compound & space group & system & functional & remark & result \\
\hline
magnesium cadmium selenide Mg3CdSe4 & P-43m & - & r2SCAN meta-GGA & - & conduction-band effective mass 0.19 m₀ \\
MgZn2HgSTe3 & Pm & - & MACE-MPA-0 (machine-learned potential) & - & G_H 16.49 GPa; E_VRH 43.67 GPa; maximum phonon frequency at Γ (simulation cell) 296.3 cm^-1; mixing energy relative to MgZn3STe3 and MgHg3STe3 in the Pm structure -0.402 meV/atom; VRH Poisson's ratio 0.324; speed of sound (longitudinal, polycrystalline) 3.457 km s⁻¹ \\
calcium niobium nickel arsenide Ca2NbNi3As4 & C222 & substitutional P impurity at the As site (site 3 of 3), 1 in every 12 substituted & r2SCAN meta-GGA & - & density of electronic states g(E) within roughly 0.4 eV on either side of the Fermi level 0.463 states/eV per atom \\
Cd8S6SeTe & R3m & neutral Cd vacancy (site 7 of 8), 48-atom cell, μ_i = μ_i(pure element) & SG4 & doubtful: it includes the strain energy of another functional's geometry & ΔE_f 3.63 eV \\
YRhNiB2C (100) surface & I-4m2 & thickness t = 3.6 Å & r2SCAN meta-GGA & - & density of electronic states g(E) within roughly 0.2 eV on either side of the Fermi level 0.470 states/eV per atom \\
copper iodide Cu2I3 & Cc & (010) surface plane, thickness t = 6.1 Å & DFT (PBEsol) & - & γ_surf 0.19 J/m^2 \\
Ca-Au-Zn-In compound Ca3Au4Zn2In2 & P-3m1 & neutral In-on-Au antisite (8-fold site), simulation box of 33 atoms & DFT (PBEsol) & - & density of electronic states g(E) within roughly 0.4 eV on either side of the Fermi level 0.475 states/eV per atom \\
Ta3AsP2 & P-6m2 & substitutional S impurity at the P site, 1 in every 8 substituted & DFT (PBEsol) & - & density of electronic states g(E) within roughly 0.4 eV on either side of the Fermi level 0.191 states/eV per atom \\
TaNb2MoS8 & Pmm2 & neutral Mo-on-Nb antisite (site 2 of 2), 24-atom cell & rVV10 & - & density of electronic states g(E) within roughly 0.4 eV on either side of the Fermi level 0.588 states/eV per atom \\
Zr8N3O2 (110) surface & C2/m & thickness t = 11.0 Å & WC & - & work function Φ 2.32 eV \\
Ba-Mg-Ga compound BaMg5Ga2 & Immm & neutral Mg vacancy (9-fold site), simulation box of 32 atoms & r2SCAN meta-GGA & - & density of electronic states g(E) within roughly 0.4 eV on either side of the Fermi level 0.414 states/eV per atom \\
platinum palladium germanide Pt2PdGe4 & R-3m & - & DFT (PBEsol) & - & formation energy -0.39 eV/atom \\
Cd3HgSe3Te & P3m1 & neutral interstitial Cd, 32-atom cell, μ_i = μ_i(pure element) & AM05 & doubtful: it includes the strain energy of another functional's geometry & ΔE_f 0.71 eV \\
Cu-Al compound CuAl5 & Pmmm & - & r2SCAN meta-GGA & - & volume 15.1 A^3/atom \\
TaRu3 & R-3m & (0001) surface, 8.8 Å film & r2SCAN meta-GGA & - & γ_surf 2.37 J/m^2 \\
Y5P4Sb & R-3m & - & DFT (PBEsol) & - & density of electronic states g(E) within roughly 0.2 eV on either side of the Fermi level 0.178 states/eV per atom; G_H 52.83 GPa; E_VRH 131.6 GPa; c11 149.0 GPa; c12 45.40 GPa; c13 61.65 GPa \\
scandium carbide Sc2C & P-3m1 & (10-10) surface plane, thickness t = 14.2 Å & r2SCAN meta-GGA & - & density of electronic states g(E) within roughly 0.2 eV on either side of the Fermi level 0.853 states/eV per atom \\
molybdenum cobalt iridium silicide Mo2Co2IrSi4 & Cm & - & DFT-LDA & doubtful: it includes the strain energy of another functional's geometry & formation energy -0.40 eV/atom \\
A15 Ti3Ir & - & substitutional Re impurity at the Ti site, 1 in every 24 substituted & vdW-DF3-opt2 & doubtful: it includes the strain energy of another functional's geometry & substitution energy E_sub -0.39 eV \\
barium gallium silicide Ba3Ga4Si2 & C2/m & substitutional Ge impurity at the Si site, 1 in every 6 substituted & HSE06 hybrid DFT & - & density of electronic states g(E) within roughly 0.4 eV on either side of the Fermi level 0.347 states/eV per atom \\
silver tungsten selenide Ag2WSe4 & I-42m & sheet, 1L & rVV10 & - & theoretical smallest valence-to-conduction band gap at the same k-point 1.285 eV \\
Rb2IrClBr5 & I4mm & - & SCAN+rVV10 & - & net magnetic moment μ 0.11 μ_B/atom \\
Ca6HfS8 & Fm-3m & neutral Ca vacancy, 30-atom cell & r2SCAN meta-GGA & - & average nearest-neighbor outward relaxation at the defect site 0.051 angstrom; maximum change in position of a host atom 0.076 angstrom \\
antifluorite K2Po & - & - & HSE06 hybrid DFT & - & formation energy -1.03 eV/atom \\
Mo-Ir-Pt compound Mo2Ir5Pt & Amm2 & - & HSE06 hybrid DFT & - & density of electronic states g(E) within roughly 0.4 eV on either side of the Fermi level 0.553 states/eV per atom \\
vanadium platinum selenide VPtSe4 & - & substitutional P impurity at the Se site (site 3 of 4) in a sheet, P doping level: 3.12% & HSEsol & - & ionisation energy 5.71 eV \\
Co-Zn-Ga compound Co4ZnGa3 & R-3m & - & DFT (PBEsol) & - & density of electronic states g(E) within roughly 0.2 eV on either side of the Fermi level 0.339 states/eV per atom; G_H 98.35 GPa; E_VRH 253.3 GPa; c11 352.0 GPa; c12 134.8 GPa; c13 110.7 GPa \\
D019 Fe3Ga & - & substitutional Ag impurity at the Fe site, Ag doping level: 16.7% & r2SCAN meta-GGA & - & density of electronic states g(E) within roughly 0.4 eV on either side of the Fermi level 0.530 states/eV per atom; electron spin polarization in an energy window around E_F -38.56 %; total spin magnetic moment of the cell 13.09 μB; maximum atom-resolved spin moment 2.804 μB \\
La2GeS5 (100) surface & Pbam & thickness t = 7.7 Å & optB88-vdW & doubtful: it includes the strain energy of another functional's geometry & γ_surf 0.66 J/m^2 \\
indium gallium aluminum antimonide InGaAl4Sb6 & P1 & neutral Sb vacancy (site 5 of 6), 24-atom cell, μ_i = μ_i(pure element) & DFT (PBEsol) & - & ΔE_f 2.72 eV \\
Cd4HgSe2Te3 (010) surface & R3m & thickness t = 6.7 Å & HSEsol & doubtful: it includes the strain energy of another functional's geometry & γ_surf 0.29 J/m^2 \\
zirconium ruthenium telluride Zr6RuTe2 & P-62m & - & HSE12s & - & theoretical energy band gap 0.00 eV \\